First-principles data

Formula	System	Theory	Remark	Preferred charge state for a Fermi level at the valence band top of amorphous Al2O3 [e]	Stable charge state at the CBM of amorphous Al2O3 [e]
an O vacancy near the interface of amorphous Al2O3 on amorphous SiO2	0.5 Å into the amorphous Al2O3 from interface 2, at a site bonded to 3 Al	TASK	one site in one model; shallow levels aren't counted; includes a wider rearrangement of the stack; a lower structure may be missing	2	0.00